First-principles data

## α-In2Se3-like monolayer Ga2S3, at -1% biaxial strain, in a form with sixfold metals and the middle anion centred (AbCaB), on the polar form's lattice
DFT-LDA results
remark: not checked against measurements
total-energy difference E − E(polar): 280.26 meV per 5-atom cell

## α-In2Se3-like monolayer Ga2Se3, at -2% biaxial strain, in a form with sixfold metals and the middle anion moved along a lattice vector, on the polar form's lattice
DFT-LDA results
remark: not checked against measurements; the gap closes away from the polar form, so it's sensitive to the k-mesh
total-energy difference E − E(polar): 80.61 meV per 5-atom cell

## α-In2Se3-like monolayer In2S3, at +1% biaxial strain, in a form with sixfold metals and the middle anion moved along a lattice vector, on the polar form's lattice
r²SCAN results
remark: not checked against measurements
total-energy difference E − E(polar): 48.30 meV per 5-atom cell

## two-dimensional α-type In2Se3 monolayer, at -4% biaxial strain, in a form with sixfold metals and the middle anion moved along a lattice vector, on the polar form's lattice
r²SCAN results
remark: not checked against measurements
total-energy difference E − E(polar): -46.45 meV per 5-atom cell